Simulation summary

With rSCAN, we obtain for CaMg3F8 [Pm-3m, cubic] a reciprocal of the direction-averaged inverse hole effective mass of 1.893 mₑ.
With DFT-r2SCAN, we obtain for Ba2PdPtS12 [P-1, triclinic] a reciprocal of the direction-averaged inverse hole effective mass of 1.109 mₑ and an energy of mixing ΔE_mix (reference states: BaPtS6 and BaPdS6, both in space group P-1) of 0.419 meV/atom.
With SOGGA11, we obtain for RbNa2Au3Bi2 [R-3m, rhombohedral] (remark: doubtful: the gap is so narrow that the bands may be inverted) a reciprocal of the direction-averaged inverse hole effective mass of 0.112 mₑ.
Calculations on GaAl4As4Sb [C2] with EV93 yield a reciprocal of the direction-averaged inverse hole effective mass of 0.259 mₑ.
Calculations on Na6H2Cl3F [Cm, monoclinic] with HSEsol yield a reciprocal of the direction-averaged inverse hole effective mass of 2.191 mₑ and an energy of mixing ΔE_mix (reference states: Na3HF2 and Na3HCl2, both in space group P-3m1) of 30.68 meV/atom.
Calculations on Au4In4Te7Se [Cm, monoclinic] with DFT (LDA) yield a reciprocal of the direction-averaged inverse hole effective mass of 0.425 mₑ.
With DFT-r2SCAN, we obtain for CsKSr2STe2 [Cm, monoclinic] a reciprocal of the direction-averaged inverse hole effective mass of 0.528 mₑ, a shear modulus (VRH average) of 6.89 GPa, a Young's modulus E in the Hill approximation of 18.38 GPa, a Poisson's ratio (Voigt–Reuss–Hill average) of 0.334, a longitudinal wave velocity of the polycrystalline aggregate of 2.726 km s⁻¹ and a polycrystalline shear wave velocity of 1.362 km s⁻¹.
With HLE16, we obtain for In3Al2As4Sb [Imm2, orthorhombic] (remark: doubtful) a reciprocal of the direction-averaged inverse hole effective mass of 0.118 mₑ.
With DFT-r2SCAN, we obtain for Mg2MnCdS2Te2 [Cm, monoclinic] a reciprocal of the direction-averaged inverse hole effective mass of 0.482 mₑ, a highest spin moment of any atom of 4.418 μ_B and an energy of mixing ΔE_mix (reference states: MgCdSTe and MgMnSTe, both in space group Pmc21) of -2.163 meV/atom.
With rev-vdW-DF2, we obtain for Ga2AlInTeSeS2 [Cm, monoclinic] a reciprocal of the direction-averaged inverse hole effective mass of 0.336 mₑ and an energy of mixing ΔE_mix (reference states: Ga2AlInSe2S2 and Ga2AlInTe2S2, both in space group P3m1) of 1.845 meV/atom.
With optB88-vdW, we obtain for a freestanding sheet of Ta2WMoO11 [R3m, rhombohedral] (2 layers) (remark: doubtful) a reciprocal of the direction-averaged inverse hole effective mass of 1.623 mₑ.
With DFT-PBEsol, we obtain for Cd2Zn4S3Se3 [Cm, monoclinic] a reciprocal of the direction-averaged inverse hole effective mass of 0.260 mₑ and a median optical transition energy of 5.464 eV.
With PBEsol+D3(BJ), we obtain for NaLiCaBr4 [Cm, monoclinic] a reciprocal of the direction-averaged inverse hole effective mass of 1.326 mₑ, a shear modulus (VRH average) of 10.05 GPa, a Young's modulus E in the Hill approximation of 26.64 GPa, a highest Gamma-point phonon wavenumber of the calculated cell of 309.1 cm^-1, a Poisson's ratio (Voigt–Reuss–Hill average) of 0.326 and a longitudinal wave velocity of the polycrystalline aggregate of 3.279 km s⁻¹.
Calculations on a freestanding sheet of Sn5S8Se2 [C2/m, monoclinic] (2 layers) with DFT (LDA) yield a reciprocal of the direction-averaged inverse hole effective mass of 0.423 mₑ.
With vdW-DF-cx, we obtain for K2TeBr4I2 [C2/m] a reciprocal of the direction-averaged inverse hole effective mass of 1.496 mₑ.
With SCAN+rVV10, we obtain for KNa2P [Fm-3m] a reciprocal of the direction-averaged inverse hole effective mass of 0.414 mₑ.